AgMg2InSe4(001) surface (Cm, no. 8), Se-terminated, with Mg beneath, from the bulk band edges by r2SCAN+rVV10 -> EA 5.7 eV
nickel orthogermanate(100) surface (Fd-3m, no. 227), terminated by a half layer of Ni2O4, with Ge beneath, from the bulk band edges by r2SCAN+U -> EA 4.7 eV